Calculated properties

Compound, Space group, Functional, Remark, Result
FeInHf2O6, P6/mmm, r²SCAN+U, the magnetic order is undecided, largest atomic moment 4.01 μB; magnetisation 0.34 T; size of the spin polarisation at Fermi level 68 %; lead of parallel spins over the best other order 1 meV per magnetic atom
GaV2O4, P2/c, r²SCAN+U+rVV10, -, largest atomic moment 2.04 μB; magnetisation 0.00 T; lead of parallel spins over the best other order -103.9 meV per magnetic atom